formula & space group & case & functional & result \\
\hline
Cd3SiAs3 & P2/c & (010) surface & r²SCAN+rVV10 & E$_{vac}$ − E$_{F}$ 4.36 eV \\
PdLi$_{2}$H$_{4}$ & Cmce & - & DFT (r2SCAN) & magnetization M 0.00 μB/atom \\